{"compound": "Cs4K2BiP", "space_group": "P-6m2", "method": "r²SCAN shifted to the HSE06 gap + spin-orbit coupling", "long-wavelength limit of the optical refractive index n∞": 2.76, "electronic dielectric constant": 7.64, "n(589 nm)": 2.00, "optical anisotropy Δn in the long-wavelength limit": 0.071, "birefringence at a wavelength of 589 nm": 0.336, "threshold energy for direct absorption of 1 per micrometer [eV]": 0.71}
{"compound": "CaPdAuGe2", "space_group": "I-4m2", "method": "r2SCAN", "elastic constant C11 [GPa]": 141, "elastic constant C12 [GPa]": 46.1, "elastic constant C13 [GPa]": 77.6, "elastic constant C33 [GPa]": 146, "elastic constant C44 [GPa]": 29.5, "elastic constant C66 [GPa]": 12.7}
{"compound": "KSbO2", "space_group": "C2/c", "method": "r2SCAN", "E(VB) − E(VB−1) [eV]": 0.95}
{"compound": "Ce3In", "space_group": "Pm-3m", "method": "r2SCAN", "average Bader charge of Ce [e]": 0.55, "average Bader charge of In [e]": -1.64}
{"compound": "La2Ni3InGe4", "space_group": "P-4m2", "method": "r2SCAN", "interband contribution to ε2 at 0.5 eV": 46, "interband contribution to ε2 at 0.75 eV": 26, "interband contribution to ε2 at 1 eV": 21, "interband contribution to ε2 at 1.25 eV": 20, "interband contribution to ε2 at 1.5 eV": 18, "interband contribution to ε2 at 2 eV": 17}
{"compound": "Ba2PdIn3", "space_group": "Cm", "method": "r2SCAN", "real permittivity ε′ at 633 nm": -2.7, "ε″(633 nm)": 15}
{"compound": "YNiIr2Si2", "space_group": "Imma", "method": "r2SCAN", "elastic constant C11 [GPa]": 405, "elastic constant C12 [GPa]": 129, "elastic constant C13 [GPa]": 145, "elastic constant C22 [GPa]": 313, "elastic constant C23 [GPa]": 90.4, "elastic constant C33 [GPa]": 375}
{"compound": "La2Ir2CuSi3", "space_group": "Amm2", "method": "r2SCAN", "Cu–Si nearest-neighbor distance [Å]": 2.39, "Ir–Si nearest-neighbor distance [Å]": 2.42, "La–Cu nearest-neighbor distance [Å]": 3.18, "La–Si nearest-neighbor distance [Å]": 3.18}
{"compound": "Ca4RhAu3", "space_group": "R-3m", "method": "r2SCAN", "plasma frequency [eV]": 5.56, "RMS Fermi velocity [×10⁵ m/s]": 6.86, "bulk resistivity × electron mean free path [×10⁻¹⁶ Ω m²]": 12.3, "lowest plasma frequency ωp [eV]": 5.47, "plasma frequency along the direction where it is highest [eV]": 5.60, "best-axis ρλ [×10⁻¹⁶ Ω m²]": 12.2}
{"compound": "ZrB12H12", "space_group": "C2/c", "method": "r2SCAN", "ΔEf [eV/atom]": -0.20}
{"compound": "Ag3IrBr2F6", "space_group": "C2/m", "method": "r2SCAN", "ΔEf [eV/atom]": -1.24}
{"compound": "Ti6IrTe2", "space_group": "P-62m", "method": "r2SCAN", "Ti 3d orbital occupancy per atom": 3.0, "normalized first moment of the occupied Ti 3d projected density of states about EF [eV]": -1.68, "Ir 5d orbital occupancy per atom": 7.9, "normalized first moment of the occupied Ir 5d projected density of states about EF [eV]": -3.60, "Te 5s orbital occupancy per atom": 1.6, "normalized first moment of the occupied Te 5s projected density of states about EF [eV]": -13.36}
{"compound": "Sm2O2(CN2)", "space_group": "P-3m1", "method": "r2SCAN", "shear elastic modulus [GPa]": 25.1, "Young's modulus of elasticity [GPa]": 70.4, "Poisson coefficient": 0.40, "calculated density [g/cm3]": 5.90, "B [GPa]": 123, "universal anisotropy index A^U": 6.0}
{"compound": "Ba3CaPt2O9", "space_group": "C2/c", "method": "r2SCAN", "plasma frequency [eV]": 0.70, "RMS Fermi velocity [×10⁵ m/s]": 0.84, "bulk resistivity × electron mean free path [×10⁻¹⁶ Ω m²]": 93.3, "lowest plasma frequency ωp [eV]": 0.47, "plasma frequency along the direction where it is highest [eV]": 1.01, "best-axis ρλ [×10⁻¹⁶ Ω m²]": 49.4}
{"compound": "Ba2In6Sn3", "space_group": "P-62m", "method": "r2SCAN", "remark": "elastically unstable", "calculated density [g/cm3]": 6.30}
{"compound": "LiNpMo2O8", "space_group": "C2", "method": "r²SCAN+U", "energy above hull (E_hull) [meV per atom]": 36, "calculated density [g/cm3]": 5.92}